Relaxed structures from a DFT study of O on N's site at the perfect basal screw dislocation in AlN (P63mc)

They can include metastable forms and reference structures, such as a clean host or a free molecule. Learned potentials proposed many of the starting structures, and made any amorphous part.

The defect in the dipole's cell (Al288N287O, charge +1), relaxed in r2SCAN:
576
Lattice="16.2484 -14.9327 1.5532 16.1962 14.9327 -1.5536 0 0 12.4276" pbc="T T T"
N 22.731 7.167 -0.657
Al 10.133 7.762 -0.596
Al 20.936 7.768 -0.481
N 20.942 9.665 -0.458
N 20.936 4.699 -0.377
Al 11.944 5.284 -0.385
N 11.93 7.183 -0.438
N 17.332 7.179 -0.368
Al 15.538 7.765 -0.359
N 15.539 9.66 -0.36
Al 11.939 10.234 -0.445
Al 17.335 10.251 -0.356
N 15.541 4.69 -0.281
Al 17.333 5.284 -0.294
N 17.329 12.148 -0.287
Al 15.539 12.733 -0.26
N 11.927 2.195 -0.163
Al 20.903 2.805 -0.232
N 17.319 2.197 -0.124
Al 15.53 2.792 -0.133
N 15.558 -0.295 0.118
Al 17.341 0.3 0.091
N 20.951 -0.309 0.166
Al 11.958 0.293 0.159
Al 22.699 0.319 0.228
N 3.772 2.202 0.183
Al 29.06 2.79 0.188
Al 15.556 -2.193 0.265
N 25.399 2.181 0.334
N 11.962 -2.796 0.359
Al 20.952 -2.208 0.378
N 10.199 -0.304 0.352
Al 10.176 -2.19 0.504
Al 7.441 2.793 0.518
N 10.162 -5.27 0.626
Al 22.754 -4.676 0.625
N 22.751 -2.771 0.589
N 7.438 4.69 0.581
Al 25.445 5.276 0.612
N 26.387 -5.266 0.934
Al 6.537 -4.669 0.931
N 9.214 7.177 0.941
Al 23.644 7.767 0.873
N 6.524 -2.771 0.961
Al 23.649 2.79 1.041
N 23.662 4.679 0.971
Al 9.224 5.274 0.954
Al 26.41 -2.207 1.061
N 20.028 7.183 1.089
Al 12.841 7.761 1.125
N 12.844 9.655 1.113
Al 20.031 10.253 1.113
N 28.19 -2.803 1.203
Al 4.734 -2.197 1.173
N 26.436 -0.316 1.195
N 9.178 2.192 1.236
N 12.849 4.691 1.195
Al 20.025 5.291 1.177
N 14.635 7.177 1.194
Al 18.232 7.769 1.177
N 18.235 9.664 1.188
Al 14.639 10.244 1.195
Al 6.481 0.328 1.304
N 18.235 4.694 1.266
Al 14.641 5.28 1.257
N 14.637 12.14 1.276
Al 18.231 12.738 1.275
N 4.719 -0.3 1.374
N 31.779 -0.301 1.438
Al 28.192 0.288 1.408
N 14.627 2.197 1.437
N 20.001 2.195 1.362
Al 12.839 2.795 1.376
Al 18.217 2.796 1.406
Al 1.123 0.299 1.462
N 14.644 -12.745 1.671
Al 18.24 -12.135 1.699
N 12.873 -0.299 1.728
N 18.252 -0.297 1.668
Al 14.651 0.297 1.653
Al 20.031 0.305 1.675
N 28.145 2.184 1.724
N 18.253 -10.237 1.842
N 14.658 -2.787 1.835
Al 18.251 -2.196 1.832
Al 4.681 2.809 1.779
N 12.868 -10.253 1.918
Al 14.662 -9.653 1.855
Al 20.045 -9.64 1.928
N 14.653 -7.759 1.917
Al 18.25 -7.163 1.931
N 18.254 -5.268 1.92
Al 14.656 -4.682 1.917
N 20.045 -2.785 1.931
Al 12.866 -2.195 1.884
N 23.743 -0.291 1.928
Al 9.222 0.278 1.898
N 6.436 2.181 1.938
Al 26.375 2.8 1.904
N 20.046 -7.746 2.016
Al 12.861 -7.165 1.991
N 12.863 -5.275 2.001
Al 20.048 -4.683 1.993
N 9.238 -2.776 2.103
N 26.375 4.679 2.116
Al 6.503 5.273 2.124
N 9.241 -7.763 2.173
Al 23.667 -7.17 2.235
N 23.677 -5.263 2.201
Al 9.248 -4.674 2.196
Al 23.68 -2.194 2.156
N 7.455 -5.265 2.459
Al 25.47 -4.684 2.474
Al 7.456 -2.185 2.503
Al 22.727 5.274 2.536
N 22.73 7.17 2.451
Al 10.133 7.761 2.51
N 25.463 -2.777 2.563
N 10.156 4.688 2.554
Al 20.936 7.769 2.626
N 20.941 9.666 2.649
N 3.824 -2.784 2.726
N 7.501 -0.29 2.712
N 22.66 2.174 2.712
N 20.933 4.701 2.73
Al 11.944 5.283 2.722
N 11.93 7.18 2.67
N 17.332 7.179 2.739
Al 15.537 7.765 2.747
N 15.539 9.66 2.747
Al 11.938 10.235 2.659
Al 29.097 -2.207 2.786
Al 25.451 0.27 2.785
Al 10.152 2.8 2.777
N 15.541 4.689 2.826
Al 17.332 5.284 2.812
Al 17.334 10.252 2.751
N 17.328 12.148 2.82
Al 15.538 12.734 2.846
N 29.099 -0.309 2.938
N 11.928 2.195 2.944
Al 20.902 2.806 2.876
N 2.025 -0.296 2.989
Al 3.808 0.311 2.976
Al 30.879 0.292 3.011
N 17.319 2.197 2.983
Al 15.53 2.791 2.973
N 17.339 -12.736 3.228
Al 15.553 -12.143 3.243
N 15.559 -0.295 3.224
Al 17.342 0.299 3.196
N 20.949 -0.304 3.277
Al 11.958 0.292 3.266
Al 22.705 0.324 3.335
N 3.772 2.202 3.29
Al 29.062 2.792 3.293
N 15.559 -10.247 3.392
Al 17.352 -9.648 3.403
N 17.35 -2.784 3.393
Al 15.556 -2.193 3.372
N 25.4 2.176 3.437
N 20.954 -10.225 3.482
Al 11.967 -9.649 3.501
N 17.349 -7.753 3.476
Al 15.555 -7.165 3.471
N 15.557 -5.271 3.471
Al 17.351 -4.68 3.464
N 11.962 -2.796 3.466
Al 20.952 -2.203 3.485
N 10.199 -0.304 3.459
N 11.953 -7.757 3.551
Al 20.956 -7.166 3.587
N 20.963 -5.266 3.564
Al 11.959 -4.687 3.562
Al 10.176 -2.19 3.611
Al 7.441 2.793 3.625
Al 10.157 -7.166 3.712
N 10.162 -5.271 3.733
Al 22.754 -4.676 3.729
N 22.747 -2.773 3.695
N 7.438 4.69 3.689
Al 25.446 5.275 3.718
N 22.751 -7.758 3.763
N 26.387 -5.269 4.041
Al 6.537 -4.67 4.038
N 9.214 7.177 4.048
Al 23.644 7.768 3.98
N 6.524 -2.772 4.068
Al 23.659 2.791 4.135
N 23.662 4.682 4.078
Al 9.224 5.274 4.061
Al 26.404 -2.205 4.164
N 20.027 7.184 4.197
Al 12.841 7.762 4.23
N 12.843 9.656 4.219
Al 20.03 10.253 4.22
N 28.188 -2.803 4.308
Al 4.734 -2.197 4.28
N 26.43 -0.317 4.32
N 9.178 2.193 4.343
N 12.849 4.691 4.302
Al 20.023 5.292 4.284
N 14.635 7.177 4.301
Al 18.232 7.77 4.284
N 18.235 9.665 4.295
Al 14.639 10.244 4.301
Al 6.481 0.328 4.412
N 18.234 4.695 4.373
Al 14.642 5.28 4.364
N 14.635 12.141 4.383
Al 18.23 12.738 4.382
N 4.719 -0.3 4.481
N 31.78 -0.3 4.546
Al 28.189 0.285 4.508
N 14.628 2.197 4.544
N 19.998 2.197 4.47
Al 12.839 2.795 4.483
Al 18.215 2.797 4.513
Al 1.122 0.299 4.569
N 14.649 -12.742 4.779
Al 18.24 -12.135 4.806
N 12.873 -0.3 4.835
N 18.25 -0.297 4.775
Al 14.652 0.296 4.76
Al 20.028 0.307 4.781
N 28.147 2.184 4.831
N 18.253 -10.237 4.949
N 14.658 -2.788 4.942
Al 18.25 -2.196 4.939
Al 4.681 2.809 4.886
N 12.869 -10.25 5.027
Al 14.663 -9.652 4.962
Al 20.045 -9.64 5.035
N 14.654 -7.758 5.024
Al 18.25 -7.163 5.038
N 18.254 -5.268 5.027
Al 14.656 -4.682 5.024
N 20.044 -2.785 5.038
Al 12.866 -2.196 4.991
N 23.732 -0.298 5.044
Al 9.222 0.278 5.005
N 6.436 2.181 5.045
Al 26.374 2.792 5.003
N 20.045 -7.746 5.123
Al 12.861 -7.167 5.097
N 12.863 -5.276 5.109
Al 20.048 -4.683 5.099
N 9.238 -2.776 5.21
N 26.374 4.675 5.225
Al 6.503 5.273 5.231
N 9.241 -7.762 5.281
Al 23.667 -7.17 5.341
N 23.676 -5.263 5.307
Al 9.249 -4.675 5.303
Al 23.675 -2.195 5.261
N 7.455 -5.265 5.567
Al 25.469 -4.684 5.577
Al 7.456 -2.185 5.61
Al 22.727 5.275 5.641
N 22.73 7.171 5.558
Al 10.133 7.762 5.616
N 25.46 -2.778 5.674
N 10.156 4.69 5.661
Al 20.936 7.769 5.733
N 3.824 -2.783 5.833
N 7.502 -0.29 5.819
N 22.658 2.174 5.815
N 20.933 4.703 5.837
Al 11.944 5.284 5.829
N 11.93 7.183 5.777
N 17.332 7.18 5.846
N 20.941 9.666 5.756
Al 11.938 10.235 5.764
Al 29.095 -2.207 5.887
Al 25.443 0.264 5.872
Al 10.152 2.801 5.884
N 15.541 4.69 5.933
Al 17.332 5.285 5.92
Al 15.537 7.765 5.854
N 15.538 9.661 5.854
Al 17.334 10.252 5.857
N 17.327 12.149 5.927
N 29.094 -0.309 6.048
Al 20.9 2.808 5.98
Al 15.537 12.734 5.951
N 2.024 -0.296 6.098
Al 3.807 0.311 6.083
Al 30.877 0.292 6.116
N 11.928 2.195 6.051
N 17.319 2.198 6.091
Al 15.53 2.792 6.081
N 17.34 -12.736 6.335
Al 15.555 -12.142 6.349
N 15.558 -0.295 6.331
Al 17.341 0.3 6.303
N 20.942 -0.305 6.386
Al 11.958 0.293 6.373
Al 22.693 0.326 6.434
N 3.772 2.202 6.397
Al 29.063 2.792 6.395
N 15.56 -10.246 6.5
Al 17.352 -9.648 6.51
N 17.35 -2.783 6.501
Al 15.556 -2.193 6.479
N 20.954 -10.225 6.589
Al 11.966 -9.651 6.608
N 17.349 -7.753 6.583
Al 15.555 -7.165 6.578
N 15.557 -5.271 6.579
Al 17.35 -4.68 6.571
N 11.962 -2.797 6.573
Al 20.949 -2.203 6.591
N 10.199 -0.304 6.566
N 25.398 2.168 6.551
N 11.952 -7.758 6.658
Al 20.955 -7.166 6.694
N 20.961 -5.267 6.671
Al 11.959 -4.688 6.669
Al 10.177 -2.19 6.718
Al 7.442 2.794 6.732
Al 10.157 -7.167 6.819
N 10.162 -5.272 6.841
Al 22.752 -4.677 6.834
N 22.743 -2.775 6.803
N 7.439 4.692 6.796
Al 25.446 5.271 6.825
N 22.751 -7.756 6.87
N 26.385 -5.266 7.148
Al 6.538 -4.67 7.145
Al 23.645 7.766 7.087
N 6.524 -2.772 7.175
Al 23.656 2.793 7.232
N 23.661 4.681 7.183
Al 9.224 5.276 7.168
N 9.214 7.181 7.155
Al 26.403 -2.206 7.263
N 20.028 7.184 7.304
Al 12.841 7.763 7.337
N 12.843 9.661 7.327
Al 20.031 10.253 7.327
N 28.185 -2.801 7.415
Al 4.734 -2.197 7.386
N 26.422 -0.318 7.446
N 9.178 2.193 7.45
N 12.849 4.692 7.409
Al 20.025 5.293 7.391
N 14.635 7.178 7.408
Al 18.232 7.77 7.391
N 18.235 9.665 7.402
Al 14.64 10.245 7.407
Al 6.481 0.328 7.518
N 18.235 4.695 7.481
Al 14.641 5.281 7.471
N 14.633 12.144 7.49
Al 18.231 12.738 7.488
N 4.72 -0.3 7.588
Al 28.185 0.288 7.607
N 20.001 2.198 7.579
Al 12.839 2.795 7.59
Al 18.216 2.797 7.62
N 31.773 -0.3 7.655
Al 1.119 0.299 7.676
N 14.627 2.198 7.651
N 14.649 -12.742 7.886
Al 18.24 -12.135 7.913
N 12.873 -0.299 7.942
N 18.248 -0.296 7.884
Al 14.651 0.297 7.867
Al 20.025 0.309 7.889
N 28.15 2.182 7.935
N 14.658 -2.788 8.049
Al 18.249 -2.196 8.046
Al 4.681 2.809 7.993
N 12.868 -10.25 8.136
N 18.253 -10.237 8.056
Al 14.662 -9.653 8.069
Al 20.045 -9.64 8.143
N 14.654 -7.759 8.132
Al 18.249 -7.163 8.145
N 18.254 -5.268 8.134
Al 14.656 -4.683 8.131
N 20.043 -2.784 8.147
Al 12.866 -2.195 8.097
Al 9.222 0.278 8.112
Al 26.378 2.783 8.108
N 20.045 -7.746 8.231
Al 12.86 -7.169 8.205
N 12.863 -5.278 8.216
Al 20.048 -4.683 8.206
N 23.716 -0.303 8.154
N 6.436 2.181 8.152
N 9.238 -2.776 8.317
N 26.369 4.663 8.337
Al 6.503 5.274 8.338
N 9.242 -7.766 8.389
Al 23.666 -7.168 8.448
N 23.675 -5.258 8.416
Al 9.249 -4.675 8.409
Al 23.664 -2.199 8.367
N 7.456 -5.266 8.674
Al 25.467 -4.688 8.683
Al 7.456 -2.185 8.716
Al 22.731 5.27 8.75
N 22.732 7.167 8.667
Al 10.133 7.765 8.723
N 25.459 -2.766 8.782
N 10.156 4.691 8.768
Al 20.937 7.768 8.84
N 3.824 -2.784 8.94
N 7.502 -0.29 8.925
Al 25.393 0.279 8.932
N 22.669 2.175 8.928
N 20.936 4.702 8.945
Al 11.944 5.285 8.935
N 11.929 7.185 8.884
N 20.942 9.665 8.863
Al 11.942 10.234 8.873
Al 29.096 -2.209 8.988
Al 10.152 2.802 8.991
N 15.541 4.691 9.04
Al 17.333 5.285 9.027
N 17.332 7.18 8.953
Al 15.538 7.765 8.961
N 15.539 9.662 8.96
Al 17.335 10.252 8.964
N 17.328 12.148 9.034
Al 20.905 2.809 9.089
Al 15.538 12.733 9.059
N 2.024 -0.296 9.203
N 29.073 -0.309 9.161
Al 3.807 0.311 9.19
Al 30.874 0.29 9.224
N 11.928 2.195 9.158
N 17.319 2.198 9.198
Al 15.529 2.792 9.188
N 17.338 -12.736 9.443
N 15.557 -0.295 9.438
Al 17.34 0.3 9.411
Al 15.553 -12.143 9.456
N 20.943 -0.305 9.495
Al 11.958 0.293 9.48
Al 22.688 0.332 9.544
N 3.772 2.202 9.504
Al 29.059 2.789 9.501
N 15.558 -10.248 9.608
Al 17.352 -9.648 9.617
N 17.349 -2.784 9.608
Al 15.555 -2.193 9.586
N 20.954 -10.225 9.696
Al 11.964 -9.656 9.716
N 17.348 -7.754 9.69
Al 15.554 -7.166 9.685
N 15.557 -5.272 9.686
Al 17.35 -4.68 9.679
N 11.962 -2.796 9.679
Al 20.947 -2.204 9.701
N 10.199 -0.304 9.673
N 25.424 2.11 9.672
N 11.95 -7.763 9.767
Al 20.955 -7.166 9.801
N 20.963 -5.265 9.778
Al 11.959 -4.687 9.776
Al 10.176 -2.189 9.825
Al 7.442 2.794 9.839
Al 10.157 -7.165 9.925
N 10.162 -5.271 9.947
Al 22.752 -4.675 9.945
N 22.746 -2.768 9.916
N 7.439 4.692 9.902
Al 25.447 5.279 9.932
N 22.751 -7.755 9.977
Al 23.644 7.769 10.194
N 26.387 -5.257 10.255
Al 6.538 -4.67 10.252
N 6.524 -2.771 10.282
N 23.67 4.669 10.292
Al 9.224 5.276 10.274
N 9.215 7.181 10.261
Al 26.401 -2.27 10.363
Al 23.66 2.778 10.361
N 20.028 7.183 10.411
Al 12.841 7.764 10.445
N 12.844 9.661 10.432
Al 20.031 10.253 10.434
N 28.183 -2.787 10.521
Al 4.734 -2.197 10.493
O 26.45 -0.353 10.528
N 12.849 4.692 10.515
Al 20.025 5.292 10.499
N 14.635 7.179 10.515
Al 18.233 7.769 10.498
N 18.235 9.664 10.509
Al 14.642 10.243 10.516
Al 6.481 0.328 10.625
N 9.177 2.193 10.556
N 18.236 4.695 10.587
Al 14.641 5.281 10.578
N 14.638 12.14 10.596
Al 18.231 12.738 10.595
N 4.719 -0.3 10.694
Al 28.224 0.287 10.731
N 20.001 2.197 10.684
Al 12.839 2.795 10.697
Al 18.216 2.797 10.727
N 31.775 -0.3 10.758
Al 1.121 0.299 10.782
N 14.627 2.198 10.758
N 14.644 -12.745 10.994
Al 18.24 -12.135 11.02
N 12.873 -0.299 11.049
N 18.248 -0.297 10.991
Al 14.651 0.297 10.974
Al 20.024 0.308 10.998
N 28.132 2.159 11.043
Al 4.681 2.809 11.1
N 12.866 -10.257 11.245
N 18.253 -10.237 11.163
Al 14.661 -9.654 11.176
Al 20.045 -9.64 11.249
N 14.652 -7.76 11.238
N 18.253 -5.268 11.241
Al 14.656 -4.682 11.238
N 14.658 -2.788 11.156
Al 12.866 -2.195 11.204
Al 18.248 -2.196 11.153
Al 9.222 0.278 11.219
Al 26.372 2.8 11.222
N 20.045 -7.745 11.337
Al 12.86 -7.166 11.31
Al 18.249 -7.164 11.252
N 12.863 -5.276 11.322
Al 20.047 -4.684 11.314
N 20.042 -2.786 11.253
N 23.785 -0.291 11.26
N 6.436 2.181 11.259
N 9.238 -2.775 11.423
N 26.376 4.673 11.436
Al 6.503 5.273 11.445
N 9.242 -7.762 11.495
N 23.679 -5.259 11.523
Al 9.249 -4.674 11.516
Al 23.681 -2.197 11.477
Al 23.667 -7.168 11.556
N 7.456 -5.265 11.781
Al 25.47 -4.687 11.798
Al 7.456 -2.184 11.823
N 25.472 -2.765 11.878
N 10.156 4.69 11.874
Al 22.73 5.271 11.856
N 3.824 -2.784 12.047
N 7.501 -0.29 12.032
N 22.664 2.165 12.034
Al 29.101 -2.214 12.111
Al 10.152 2.801 12.098
Al 25.394 0.305 12.184
N 2.025 -0.296 12.309
N 29.091 -0.316 12.259
Al 3.808 0.311 12.296
Al 30.882 0.29 12.332
N 17.338 -12.737 12.549
Al 15.553 -12.143 12.563
N 15.559 -10.248 12.713
Al 17.352 -9.648 12.724
N 17.349 -2.784 12.715
N 20.954 -10.225 12.802
Al 11.967 -9.646 12.823
N 17.348 -7.753 12.797
Al 15.554 -7.166 12.792
N 15.557 -5.272 12.792
Al 17.35 -4.68 12.785
N 11.951 -7.757 12.872
Al 20.956 -7.166 12.908
N 20.963 -5.265 12.884
Al 11.959 -4.686 12.883
Al 10.157 -7.164 13.033
N 22.751 -7.757 13.083
